{"formula": "H2O on ethylbenzene-modified Ru(10-15) (1.8 ethylbenzene molecules nm⁻²)", "case": "1.69 nm² cell, PhEt: ethylbenzene", "xc": "r2SCAN+rVV10//rev-vdW-DF2", "remark": "the same calculation in rev-vdW-DF2 missed its lab check on clean surfaces; the clean surface's cell may differ in width", "change in E_ads with respect to the pristine surface (positive = less strongly bound) [eV]": 0.27}
{"formula": "CH3CH2I on Cp-precovered Ir(111) (1.9 Cp/nm²)", "case": "slab area 1.61 × 10⁻¹⁴ cm² per cell", "xc": "rev-vdW-DF2", "remark": "this method missed its lab check on clean surfaces; the layer has a lower arrangement that the search missed; the clean surface's cell may differ in width", "change in E_ads with respect to the pristine surface (positive = less strongly bound) [eV]": 0.24}
{"formula": "HCOOH/Rh(211) (methylcyclopentadienyl precoverage 1.7 nm⁻²)", "case": "slab area 1.78 × 10⁻¹⁴ cm² per cell", "xc": "r2SCAN+rVV10//rev-vdW-DF2", "remark": "the same calculation in rev-vdW-DF2 missed its lab check on clean surfaces; the layer has a lower arrangement that the search missed; the slab's lower magnetic state isn't used; the clean surface's cell may differ in width", "change in E_ads with respect to the pristine surface (positive = less strongly bound) [eV]": 0.00}